Computed values

Formula; Functional; Remark; Log10 of an upper bound on the high-pressure rate constant in s⁻¹ (200 °C); Log10 of an upper bound on the high-pressure rate constant in s⁻¹ (300 °C); Log10 of an upper bound on the high-pressure rate constant in s⁻¹ (400 °C)
gas-phase reaction NiF → Ni + F; a collision-limit estimate on ωB97M(2)//PBE0-D3(BJ); "not checked against measurements; a ground state's spin is unsure; the program warned about an electronic state"; -34.0; -25.4; -19.3